Calculated properties

| crystal | case | theory | remark | core-level O 1s binding-energy shift (relative to its element's mean in the defect-free film) [eV] |
|---|---|---|---|---|
| amorphous phase of InGaZnO₄ (270 K/ps quench) | O atom (of a hydroxyl; neighbours Zn at 2.00 Å (which has 4 O), In at 2.16 Å (5 O), In at 2.60 Å (6 O); H at 0.977 Å; 0.98 Å from the defect) at interstitial H (charge +1; as a hydroxyl; nearest metals Zn at 2.3 Å, In at 2.5 Å, Zn at 2.8 Å, In at 2.9 Å and Zn at 3.1 Å) | HSE06 ΔSCF on r2SCAN geometries | a learned potential made the glass; without the cell's charged background, about 0.2 eV higher per unit of positive charge | 1.58 |